At the r²SCAN ΔSCF on r²SCAN+rVV10 geometries level, an In atom (in C2H6In; bonded to 2 C, and to 2 O of the surface) of the adsorbed product of the step O-H* + InMe3 → O-InMe2* + CH4 on AlN(10-10), with one OH on each top Al and one H on each top N (coverage 1.08 per nm²) (remark: its lab check passed, but had no case like this; the surface is metastable, as it has a lower form; its calibration, in a metal, may not carry over; the product may have lower forms) shows an In 3d5/2 BE (vs. E_vac of the adsorbate-free surface, one-point calibration to experiment) of 449.25 eV.
According to DD-r²SCAN, F in an interstitial position neighboring substitutional Ge in Si (total magnetic moment 1 μB for q = 0 and 0 μB for q = -1, metastable configuration at q = -1) (remark: one charge is never the lowest (negative U); it has rearranged away from the named sites; the pair isn't bound at some charges; one charge would lose its carrier to a band; such values missed their lab check) has a vertical optical transition energy for electron ionization at q = -1 of 0.14 eV and a vertical PL energy, valence band hole captured by the defect at q = -1 of 1.00 eV.
According to DD-PBE0 on HSE06 geometries, a Sn dopant on a Zn site neighboring an Ag dopant on a Zn site in ZnO (charge +2, spin 1/2, about C1 symmetry, nucleus: Sn with 5 O at 1.96 to 2.15 Å, part of the defect, 3.24 Å from the atom with the most spin) has a spin density integrated over the atom's Voronoi cell of -0.001 electrons.
According to detailed balance with unit sticking on r²SCAN+rVV10//rev-vdW-DF2, CH2CHCHCH2* on Rh(100) (remark: the same calculation in rev-vdW-DF2 missed its lab check on binding energies) has a lg(k_des/s⁻¹) at T = 200 °C of -15.0, a lg(k_des/s⁻¹) at T = 300 °C of -9.3 and a lg(k_des/s⁻¹) at T = 400 °C of -5.3.
According to r2SCAN meta-GGA, Zn substituting for Ir at the Σ3 (112)[1-10] symmetric tilt grain boundary in CsCl-type IrAl (substituting for Ir 1.4 Å from the boundary plane, one solute atom per 0.88 nm²) (remark: not checked against measurements) has an impurity segregation energy with respect to a substitutional lattice site in bulk IrAl (negative if bound) of -0.87 eV.
According to r²SCAN molecular dynamics, one impact of a neutral 5 eV F atom on amorphous SiO2 (1.4 free OH nm⁻²) (0 K slab, normal-incidence trajectory whose line lies 0.34 Å from O 0.6 Å under the top and 1.46 Å from Si 1.2 Å under the top) (remark: the total energy wasn't well conserved; one trajectory, not a mean; a learned potential made the glass) has a kinetic energy of all atoms neither sputtered nor reflected at the end of the run (236 fs) of 2.98 eV, a net potential energy gained by the end of the 236 fs simulation of 0.31 eV and a dissipated energy E_diss from damping that mimics the surrounding solid (end of run, 236 fs) of 1.61 eV.
At the DFT (PBEsol) level, the band of the antisymmetric In-C stretch of CH3 bonded to In (one mode per cell) at the reacting site after the step InMe3 → InMe2* + Me* on bare Ru(0001) (1.0 nm² cell) (remark: such values missed their lab check in r2SCAN+rVV10; the product may have lower forms) shows a ν̃_harm of 460 1/cm.
At the r2SCAN meta-GGA level, an In atom (bonded to 5 O; 2.74 Å from the defect) at an O vacancy with one H 3.4 Å away (charge +1; as H on metal; the missing O was bonded to 1 In and 3 Ga; the metals nearest to the vacant site are Ga at 1.8 Å, Ga at 2.0 Å, Ga at 2.2 Å, In at 2.7 Å and Ga at 3.3 Å) in amorphous In-Ga oxide (In:Ga = 1:2) (remark: not checked against measurements; a learned potential made the glass; without the cell's charged background, about 0.2 eV higher per unit of positive charge; with the core hole its sign may differ) shows an initial-state ΔBE(In 1s) vs. the In mean in the defect-free film of -0.16 eV and an initial-state contribution to the In 1s binding energy shift, referenced to the same atom with no defect present of 0.12 eV.
At the HSE06 ΔSCF on r²SCAN+rVV10 geometries level, a surface Hf atom (bonded to 6 O, and to O of the adsorbate; 1.0 Å below the adsorbate-free surface's top heavy atom) beside the adsorbed product of the step O-H* + O-MoO2Cl* → (O)2MoO2* + HCl (earlier: MoO2Cl2 binds at O-H and loses Cl as HCl) on hydroxyl-covered monoclinic HfO2(001) with a bridging OH density of 7.6 × 10¹⁴ cm⁻² (adsorbate coverage of 0.95 per nm²) (remark: its lab check passed, but had no case like this; its calibration, in a metal, may not carry over; the product may have lower forms; less sure for a transition metal in a compound) shows a Hf 4f7/2 BE (vs. E_vac of the adsorbate-free surface, one-point calibration to experiment) of 21.37 eV.
According to PBE0-D3(BJ)/SMD//B3LYP-D4, SiF3–OSi(OH)F2 + H2O (aqueous Si–O cleavage assisted by H3PO4, SiO2 cluster model) (3 extra explicit H2O, [etchant] = 1 M, associative pathway) (remark: this method missed its lab check; no saddle was found, so a constrained structure stands in for it) has a Gibbs free energy of the first transition state (Si-O bond formation) relative to the separated reactants at 25 °C of 13.7 kJ/mol.
At the r²SCAN-D4/SMD//B3LYP-D4 level, HF2⁻-induced cleavage of the In-O bond in the In(OH)2(H2O)-OZn(OH)(H2O)2 cluster model of an In, Ga, Zn or Sn oxide (e.g. IGZO or ITO), in aqueous solution (extra explicit waters: 3, etchant: 1 M, path: new group binds to the metal first) (remark: this method missed its lab check; includes the metal's uptake of water; the metal may hold too few waters; forms with a further bridge, which can be much lower, were left out) shows a Gibbs free energy of association of the separated reactants into the reactant complex at 25 °C of -38.3 kJ/mol and a free energy at 25 °C of the third activated complex (2 hydrogen transfers) with the separated reactants taken as zero of -47.0 kJ/mol.
According to RPBE on r²SCAN geometries, Re_Ni in a-Ni50Zr50 (averaged over sites) (remark: the same calculation in r2SCAN missed its lab check; a learned potential made the glass; only 1 site gave a value; sites were chosen for an easy hop of the host's atom) has a vacancy-hop activation energy relative to Ni self-diffusion (migration barrier difference minus binding energy) of 0.32 eV.